RuCo2Al (space group Fm-3m, No. 225) | GGA-PBEsol | softest optical mode frequency at q = 0 (negative if unstable) 208.5 cm^-1
AgZn2GaS4 (space group I-42m, No. 121) | PET-MAD-S 1.6 (machine-learned potential) | softest optical mode frequency at q = 0 (negative if unstable) 57.99 cm^-1
ZrMo2SiC4 (space group P3m1) | PET-OMat-S (machine-learned potential) | softest optical mode frequency at q = 0 (negative if unstable) 87.46 cm^-1
NaSO2Br (space group P21/m, No. 11) | r²SCAN (remark: doubtful: it relaxed to a cell whose proportions differ from the given one's by over 8%) | softest optical mode frequency at q = 0 (negative if unstable) 44.15 cm^-1
Mn3Sn2 (space group R-3m, No. 166) | r²SCAN (remark: not the ground state; doubtful) | softest optical mode frequency at q = 0 (negative if unstable) 78.22 cm^-1
Fe4Pt5Ni4 (space group I4/m) | PET-OMat-S (machine-learned potential) | softest optical mode frequency at q = 0 (negative if unstable) 85.19 cm^-1
Zn2SiF8 (space group C2/m, No. 12) | PET-MAD-S 1.6 (machine-learned potential) | softest optical mode frequency at q = 0 (negative if unstable) 74.79 cm^-1
Ga2Sn2Bi (space group P4/mbm, No. 127) | PET-OMAD-S (machine-learned potential) | softest optical mode frequency at q = 0 (negative if unstable) 17.58 cm^-1
Ca2CdO3 (space group Immm, No. 71) | SevenNet-l3i5+D3(BJ) (machine-learned potential) | softest optical mode frequency at q = 0 (negative if unstable) 116.5 cm^-1
CaAl2Te4 (space group P4/nbm) | PET-OMat-S (machine-learned potential) | softest optical mode frequency at q = 0 (negative if unstable) 41.41 cm^-1
SrMoF6 (space group I4/m, No. 87) | SevenNet-0 (machine-learned potential) | softest optical mode frequency at q = 0 (negative if unstable) 17.50 cm^-1
Cd6S5Te (space group C2) | GGA-PBEsol | softest optical mode frequency at q = 0 (negative if unstable) 42.89 cm^-1
Zn4Al3 (space group P63/m, No. 176) | SevenNet-l3i5 (machine-learned potential) | softest optical mode frequency at q = 0 (negative if unstable) 46.80 cm^-1
InAl4Sb5 (space group I-4, No. 82) | GGA-PBEsol | softest optical mode frequency at q = 0 (negative if unstable) 62.86 cm^-1
NbV2C (space group Cmcm, No. 63) | GGA-PBEsol | softest optical mode frequency at q = 0 (negative if unstable) 176.6 cm^-1
Ba2NiZn (space group R3m, No. 160) | SevenNet-0 (machine-learned potential) | softest optical mode frequency at q = 0 (negative if unstable) 48.31 cm^-1